Calculated properties

When the CoAl(110) slab with one P atom substituted at the Co site 4.1 Å below its Al/Co-terminated surface is calculated with BEEF-vdW on rescaled rev-vdW-DF2 geometries (remark: the same calculation in rev-vdW-DF2 missed its lab check on pure metals), the P-for-Co substitutional energy with μ(P) = E(PH<sub>3</sub>, gas) − (3/2)E(H<sub>2</sub>, gas) and μ(Co) = E(FM bulk Co) per atom is 2.25 eV.
We ran LDA on Gd-doped tetragonal (P42/nmc) Hf<sub>0.5</sub>Zr<sub>0.5</sub>O<sub>2</sub> with Gd on 12.5% of cation sites and compensating vacancies on 3.12% of O sites (ε<sub>xx</sub> = ε<sub>yy</sub> = +2% referred to the polar phase's (001) plane, this phase's own lowest-energy orientation, one SQS realization, Hf<sub>14</sub>Zr<sub>14</sub>Gd<sub>4</sub>O<sub>62</sub>) (remark: not checked against measurements; the tetragonal cell is distorted, and is tetragonal only on average; 4f levels left out) and found that its calculated electronic band gap (counting any defect levels) is 3.90 eV.